[DFT (r2SCAN)] InGaZnO4 (amorphous, low density, 5.53 g/cm³), O atom (bonded to 1 Ga and 2 Zn at 1.85 to 1.97 Å), defect-free, quenched sample 3 (remark: such values missed their lab check; a learned potential made the glass): ¹⁷O quadrupole coupling constant (C_Q) = 4.89 MHz, asymmetry parameter η of the electric field gradient tensor = 0.26
[DFT (r2SCAN)] α-quartz SiO2 (space group P3221), Ag on Si's site: QTAIM charge of the Ag atom with the defect in the +2 charge state = 1.02 e, QTAIM charge of the Ag atom with the defect in the 0 charge state = 1.39 e, QTAIM charge of the Ag atom with the defect in the -1 charge state = 1.27 e, QTAIM charge of the Ag atom with the defect in the -2 charge state = 1.04 e, QTAIM charge of the Ag atom with the defect in the -3 charge state = 0.61 e